* ZnSe (F-43m) with In on 6.25% of the Zn sites (1.4×10²¹ cm⁻³), periodic array of neutral dopants, at the undoped r2SCAN lattice, no spin-orbit coupling: r²SCAN (remark: not checked against measurements; its carriers are neither clearly free nor bound) mean energy of the majority-spin In s level in the conduction band (above the valence band edge) 2.24 eV, bottom of the majority-spin In s level in the conduction band (above the valence band edge) 2.00 eV, top of the majority-spin In s level in the conduction band (above the valence band edge) 2.32 eV, filling of the majority-spin In s level in the conduction band 92 %, share on In of the majority-spin In s level in the conduction band 40 %